Computed values

α-aluminum(III) oxide, nitrogen–magnesium defect pair (N_O–Mg_Al), charge -1, spin 1/2, about C1 symmetry, nucleus: O with 4 Al at 1.85 to 1.98 Å, 2.63 Å from the atom with the most spin
functional: PBEsol on HSE06 geometries
isotropic ¹⁷O hyperfine constant A_iso: -7.67 MHz
electron–nuclear dipolar coupling constant T for ¹⁷O (A∥ = A_iso + 2T): -7.44 MHz
e²qQ/h for ¹⁷O: 2.05 MHz
net spin within the atom's Voronoi cell: 0.044 electrons

rhombohedral lanthanum aluminate [R-3c, rhombohedral], substitutional bismuth on the aluminum site
functional: r2SCAN with HSE06 band edges
remark: spin-orbit coupling matters here, and is left out; r2SCAN misplaces the host's 4f levels; the host's gap may be too narrow
(0/2+) thermodynamic transition level above the valence band edge: 2.88 eV
(0/2+) thermodynamic transition level below the conduction band edge: 2.44 eV

dried amorphous SiO2, with strained, exposed Si and 1.4 free OH per nm², C atom (bonded to 3 H and O; C-O 1.48 Å) of intact adsorbed SiPh(OMe)3, coverage 0.69 per nm²
functional: r2SCAN+rVV10
remark: one small patch, and a learned potential made the glass; the surface is metastable, as it has a lower form; at best metastable, as a reacted form is lower
shortest C-H bond distance: 1.08 Å
longest C–H bond length: 1.09 Å
height relative to the topmost heavy atom of the surface before adsorption: 0.8 Å

beta-trisilicon tetranitride, silicon-site bismuth (Bi_Si), 1E20 defects/cm3 of charge -1, Bi shifted off its lattice site (interstitial-like, adjacent vacancy), no phonon scattering by carriers, direction-averaged
functional: r2SCAN + T-matrix and Boltzmann transport
remark: this method missed its lab check on dopants that give free carriers; the defect's scattering is probably a little low; this method makes the pure crystal's conductivity far too high
LTC at 300 K with the defect modelled solely by changes in interatomic force constants: 87.6 W/m·K

reaction HI* → H* + I* on Ru(0001) precovered with 1.9 (EtCp) per nm², in-plane cell area 1.59 nm²
functional: optB88-vdW//rev-vdW-DF2
remark: not checked against measurements
ΔE_rxn (species adsorbed separately): -2.31 eV

reaction Co(EtCp)2(g) + 28 H2O(g) → Co(s) + 14 CO2(g) + 37 H2(g)
functional: RPBE//rev-vdW-DF2
remark: this method missed its lab check, putting depositions too far uphill
reaction energy without zero-point or thermal corrections: 11.70 eV
ΔG_rxn (200 °C, each gas at 1 bar): -5.91 eV
ΔG_rxn (300 °C, each gas at 1 bar): -8.23 eV
ΔG_rxn (400 °C, each gas at 1 bar): -10.64 eV

trigonal divanadium nitride [P3̄1m, trigonal], vanadium-site indium (In_V)
functional: RPBE on r2SCAN geometries
remark: not checked against measurements
defect formation energy of dissolved In, chemical potentials fixed by bulk In and bulk V: 4.16 eV

gaseous Ir(hfac)(C2H4), name: (ethylene)(hexafluoroacetylacetonato)iridium
functional: binary-encounter-Bethe (BEB) theory on G0W0 levels//ωB97X-D3(BJ)
remark: not checked against measurements
total ionization cross section at an incident electron energy of 8 eV: 0.0317 Å²
total ionization cross section at an incident electron energy of 10 eV: 0.884 Å²
total ionization cross section at an incident electron energy of 12 eV: 2.22 Å²
total ionization cross section at an incident electron energy of 15 eV: 4.55 Å²
total ionization cross section at an incident electron energy of 20 eV: 9.69 Å²
total ionization cross section at an incident electron energy of 30 eV: 18.8 Å²

fluorinated monoclinic ZrO2(-111), with 18.0 F per nm², reaction ZrH3* + F* + H2(g) → ZrH4* + HF(g) at a top Zr atom (originally bonded to 6 F; already out on the surface, 6.4 Å from its lattice site), in a rebuilt form of the surface, 1.33 nm² cell
functional: RPBE//r2SCAN+rVV10
remark: not checked against measurements; includes a rearrangement of the surface; the surface has many rebuilt forms, and lower ones may exist; the surface is metastable, as it has a lower form
reaction energy of the ligand's uptake: 2.00 eV

F-terminated m-HfO₂(1̄11) (18.3 F nm⁻²), ligand transfer F* + Sn(acac)2 → acac* + SnF(acac), which hands acac to a top Hf atom (originally bonded to 5 F and 3 O), surface area of 1.31 nm² per cell
functional: RPBE//r2SCAN+rVV10
remark: not checked against measurements; the starting site has a lower form; the surface is metastable, as it has a lower form
energy of the most strongly bound state found relative to the separated reactants: 0.39 eV
energy change from the most tightly bound state found to the separated products: -0.17 eV

GaAlAs₂ (space group P-4m2) in which Si replaces 3.12% of the As atoms (6.8×10²⁰ cm⁻³), ordered alloy, periodic array of neutral dopants, at the undoped r2SCAN lattice, site symmetry mm2
functional: DFT-r2SCAN
remark: not checked against measurements
average Si nearest-neighbor distance: 2.403 Å
min. NN distance of Si: 2.384 Å
largest first-shell Si–neighbor separation: 2.422 Å
displacement of the Si atom from its ideal lattice site: 0.00 Å
average nearest-neighbor distance of the replaced atom in the undoped crystal: 2.457 Å

gas-phase dissociation TeH(hmds)⁻ → TeH⁻ + hmds, hmds: bis(trimethylsilyl)amido
functional: ωB97M-V//ωB97X-D3(BJ)
remark: not checked against measurements
ΔE_diss(0 K): 1.29 eV

cubic zinc monoselenide [F4̄3m, cubic], Cu_Zn at the perfect screw dislocation, b = 1/2⟨110⟩, line direction ⟨110⟩, lowest-energy core structure found, one defect per 16.0 Å of line
functional: HSE06 on r2SCAN geometries
remark: not checked against measurements
thermodynamically stable defect charge state at the core, midgap Fermi level: -1 e
stable q (bulk site, EF − EV = Eg/2): -1 e
ε(+2/0) − E_VBM,bulk at the core: 0.36 eV
ε(0/-1) − E_VBM,bulk at the core: 0.83 eV
0/-1 charge-state transition energy in the bulk crystal, away from the dislocation, referenced to the bulk valence band edge: 0.64 eV

monoclinic (P21/c) HfO2 with Nd on 6.25% of the cation sites and compensating vacancies on 1.56% of the O sites, clamped to the polar phase's (001) plane at 0% biaxial strain, in its own lowest orientation, one quasi-random Hf30Nd2O63 cell
functional: r2SCAN+rVV10
remark: not checked against measurements
pseudocubic short-axis length: 5.041 Å
length of the middle pseudocubic axis: 5.258 Å
longest pseudocubic axis: 5.262 Å

CuInP₂S₆-type monolayer of CuScP₂Se₆, whole-cell coherent switching, frozen lattice
functional: DFT-r2SCAN
remark: not checked against measurements
polarization switching barrier: 72.58 meV per 10-atom cell

N₂H₄ adsorption complex on clean Ta(110), non-dissociative adsorption, θ = 0.81 nm⁻²
functional: RPBE
remark: the same calculation in r2SCAN+rVV10 missed its lab check
ΔE_ads (negative means binding): -0.97 eV

amorphous InGaO_x (In/Ga = 3/1), O atom (of a hydroxyl; neighbours Ga at 2.05 Å (which has 5 O), In at 2.20 Å (6 O), In at 2.47 Å (5 O); H at 1.000 Å; 1.0 Å from the defect) at interstitial H (charge +1; as a hydroxyl; nearest metals Ga at 2.4 Å, In at 2.6 Å, In at 2.7 Å, In at 2.9 Å and In at 3.1 Å), broadening = 1 eV, energy calibrated to expt. ZnO peak
functional: LAK with a full core hole on r2SCAN geometries
remark: such values missed their lab check; a learned potential made the glass
O K-edge absorption onset at a cross section of 0.25 Mb: 533.35 eV
O K-edge XAS intensity-weighted average energy (IWAE, 528–548 eV): 539.34 eV
position of the 1st of 3 absorption peaks at the O K edge: 535.5 eV
absorption peak position E_peak at the O K edge (peak 2 of 3): 538.9 eV
position of the 3rd of 3 oxygen K-edge X-ray absorption peaks: 544.1 eV

gaseous Sc(NH2)(NEtMe)2, name: amidobis(ethylmethylamido)scandium
functional: ωB97M-V//ωB97X-D3(BJ)
energy change of the cation on relaxation from the neutral geometry (with rearrangement): -0.72 eV

gaseous (CH2SiCl2)2, name: 1,1,3,3-tetrachloro-1,3-disilacyclobutane
functional: G0W0@ωB97X-D3(BJ)//ωB97X-D3(BJ)
remark: not checked against measurements
binding energy of occupied level 16, counted from the highest, with levels of like energy grouped: 22.1 eV
binding energy of occupied level 17, counted from the highest, with levels of like energy grouped: 23.5 eV
binding energy of occupied level 18, counted from the highest, with levels of like energy grouped: 25.4 eV
binding energy of occupied level 19, counted from the highest, with levels of like energy grouped: 26.1 eV

rock salt GaN with Mg on 25% of the cation sites and W on 8.33% of the cation sites, stress-free, one quasi-random Ga32Mg12W4N48 cell
functional: DFT-PBEsol
remark: not checked against measurements
lattice parameter a: 4.274 Å

germanium, antimony–arsenic defect pair (Sb_Ge–As_Ge), most stable configuration of each charge state
functional: DFT-HSE06
formation energy relative to the unstrained crystal at -1.5% hydrostatic volume strain, defect charge 0: 90 meV
formation energy relative to the unstrained crystal at +1.5% hydrostatic volume strain, defect charge 0: -90 meV
E_f(ε) − E_f(0) for charge state q = 0, biaxial strain ε = -2% in the (001) plane, most favorable orientation: 136 meV
E_f(ε) − E_f(0) for charge state q = 0, biaxial strain ε = +2% in the (001) plane, most favorable orientation: -174 meV
E_form(ε = -1%) − E_form(ε = 0), uniaxial σ ∥ [110], q = 0, lowest-energy orientation: 15 meV
E_form(ε = +1%) − E_form(ε = 0), uniaxial σ ∥ [110], q = 0, lowest-energy orientation: -62 meV

amorphous oxide with a metal composition of In:Ga:Zn = 2:3:1, H atom (of a hydroxyl; nearest O at 0.989 and 1.85 Å; its O has Ga at 1.90 Å (which has 4 O), In at 2.24 Å (6 O), In at 2.57 Å (4 O)) at interstitial H (charge -1; as a hydroxyl; nearest metals Ga at 2.4 Å, Ga at 2.8 Å, Zn at 2.8 Å, In at 2.9 Å and In at 3.1 Å)
functional: LAK on r2SCAN geometries
remark: such values missed their lab check, which had only other elements; a learned potential made the glass; it may ionize in a larger cell; metals trap two of the electrons, and in HSE06 such forms are almost never as stable as charge +1; includes a lasting rearrangement of the glass
nuclear quadrupole coupling constant C_Q of ²H: 0.226 MHz
electric field gradient asymmetry parameter: 0.08

Ru at the Σ3 (111)[1-10] symmetric tilt grain boundary in bcc W, substituting for W 2.9 Å from the boundary plane, one solute atom per 0.70 nm²
functional: DFT-r2SCAN
remark: this method missed its lab check
segregation energy relative to a substitutional site in bulk W (negative = favorable segregation): -0.34 eV

amorphous oxide with a metal composition of In:Ga:Zn = 1:3:2, H atom (neighbours Ga at 1.60 Å (which has 3 O), Zn at 1.96 Å (4 O); nearest O at 2.74 and 2.81 Å) at an O vacancy holding one H (charge -1; as H on metal; the missing O was bonded to 2 Ga and 2 Zn; nearest metals Ga at 1.8 Å, Zn at 2.2 Å, Ga at 2.4 Å, Zn at 3.3 Å and Ga at 3.6 Å)
functional: DFT-r2SCAN
remark: such values missed their lab check, which had only other elements; a learned potential made the glass; metals trap two of the electrons, and in HSE06 such forms are almost never as stable as charge +1
nuclear quadrupole coupling constant C_Q of ²H: 0.082 MHz
electric field gradient asymmetry parameter: 0.07

amorphous oxide with a metal composition of In:Ga:Zn = 1:2:1, Ga atom (bonded to 5 O at 1.86 to 2.11 Å), quenched, defect-free, sample ID 7
functional: r2SCAN with semicore states
remark: such values missed their lab check; a learned potential made the glass
C_Q(⁷¹Ga): -22.9 MHz

hydroxylated hexagonal La₂O₃(0001) surface with 10.0 OH/nm², band of the bend of OH bonded to two La (mixed with the bend of OH bonded to three La; the 3rd highest in wavenumber of 3 such; one mode per cell) at the reacting site before the step O-H* + MoO2Cl2 → O-MoO2Cl* + HCl, in-plane cell area of 1.2 nm²
functional: DFT-PBEsol
remark: such values missed their lab check in r2SCAN+rVV10; one of several forms of this termination
vibrational frequency in the harmonic approximation: 480 1/cm

cubic dysprosium sesquioxide, dysprosium-site vanadium, Wyckoff position 24d, coordinated by 6 O at an average distance of 2.28 Å
functional: r2SCAN with HSE06 band edges
remark: this method missed its lab check
maximum stable charge state: 2 e
lowest stable net charge: -1 e

reaction Ir(cod)(Cp)* → Ir(cyclo[CCH₂CH₂CHCHCH₂CH₂CH])(Cp)* + H* on Ir(211), cod: 1,5-cyclooctadiene
functional: harmonic transition-state theory on rev-vdW-DF2
remark: this method missed its lab check on barriers; the barrier may be far too high, as the path may not begin at the reactant's lowest pose
log₁₀(k_−1/s⁻¹), reverse step, per site with θ = 1 for each reacting adsorbate, T = 300 °C: -8.5

vacuum-separated ZrO₂ (1̄11) slab containing 6 cation layers and constructed from the monoclinic structure (space group P21/c), with 2 H2O taken up on each face, doped with 1 Ti for Zr per 44 Å² cell, dopants in the outermost cation layer
functional: one-shot HSE06 on r2SCAN+rVV10 orbitals and geometries
remark: not checked against measurements; sensitive to the arrangement of H; the k-mesh can miss a band edge
IE (dopant-side face): 7.10 eV
ionization energy I of the face farther from the dopants: 7.35 eV
surface electron affinity on the side of the slab closer to the dopants: 1.79 eV
EEA at the face opposite the dopant side: 2.04 eV
computed VBM–CBM gap (counting any surface states): 5.31 eV

amorphous GaZnO_x (Ga/Zn = 2/1), Zn atom (bonded to 4 O; 3.57 Å from the defect) at an O vacancy (charge 0; the missing O was bonded to 2 Ga and 1 Zn; nearest metals Ga at 1.4 Å, Ga at 1.5 Å, Zn at 2.1 Å, Zn at 3.1 Å and Ga at 3.1 Å)
functional: DFT-r2SCAN
remark: not checked against measurements; a learned potential made the glass; with the core hole its sign may differ
Zn 1s binding energy shift in the initial-state approximation, relative to the Zn mean in the pristine film: 0.18 eV
initial-state contribution to the Zn 1s binding energy shift, referenced to the same atom with no defect present: 0.11 eV

the gas-phase protolysis TiCpCl3 + HBr → TiCpBrCl2 + HCl
functional: ωB97X-D3(BJ)
activation entropy at 298 K and 1 bar relative to the separated reactants on the singlet surface: -167.1 J/(mol K)
zero-point vibrational energy contribution to the enthalpy of activation from separated reactants along the singlet path: -1.5 kJ mol⁻¹

SiHCl₃* on Mo₃Si(110) (Si-terminated) with 5.9 I per nm² pre-adsorbed, in-plane cell area 1.35 nm²
functional: RPBE//rev-vdW-DF2
remark: the same calculation in rev-vdW-DF2 missed its lab check on clean surfaces; it binds differently on the clean surface
adsorption energy penalty vs. the clean surface (positive = weaker binding): -0.05 eV